First-principles data

Task: estimate the r²SCAN result for calcium hafnate (R-3).
Answer: CBM effective mass 0.65 m₀

Q: What does r²SCAN give for B-type Sc2O3 (C2/m)?
A: The CBM effective mass is 3.10 m₀.

Q: What does r²SCAN give for the cesium iridium lead hydride CsIrPbH6 (P3m1)?
A: The CBM effective mass is 0.97 m₀.

Q: What does r2SCAN+rVV10 give for the potassium lead aluminum chloride KPbAlCl6 (P312)?
A: The CBM effective mass is 1.40 m₀.

Task: estimate the r2SCAN+rVV10 result for the magnesium beryllium bromide Mg2BeBr6 (C2/c).
Answer: CBM effective mass 0.37 m₀

Q: What does r²SCAN give for the calcium magnesium fluoride CaMgF4 (Cmc21)?
A: The CBM effective mass is 0.66 m₀.

Task: estimate the r2SCAN+U+rVV10 result for the iron uranium iodide FeUI6 (C2/m).
Answer: CBM effective mass 26.00 m₀

Task: estimate the r2SCAN+U result for Sn5W8O22 (P63/m).
Answer: CBM effective mass 2.90 m₀

Task: estimate the r2SCAN+rVV10 result for Rb7O2Cl3 (I4/mmm).
Answer: CBM effective mass 0.47 m₀

Task: estimate the r2SCAN+rVV10 result for C17H19NO2S (Cc).
Answer: CBM effective mass 26.00 m₀

Task: estimate the r2SCAN+rVV10 result for the rubidium yttrium selenide RbYSe2 (P63/mmc).
Answer: CBM effective mass 0.56 m₀

Q: What does r2SCAN+U give for YInMo2O8 (P-3m1)?
A: The CBM effective mass is 1.60 m₀.

Task: estimate the r²SCAN result for Ba4ZnTiTa2O12 (P4/mmm).
Answer: CBM effective mass 0.65 m₀

Task: estimate the r2SCAN+rVV10 result for K2SmBiSe4 (P2/m).
Answer: CBM effective mass 0.37 m₀

Task: estimate the r²SCAN result for the tantalum osmium antimonide TaOsSb (F-43m).
Answer: CBM effective mass 0.34 m₀

Q: What does r2SCAN+rVV10 give for CeP2Se6 (P42/m)?
A: The CBM effective mass is 32.00 m₀.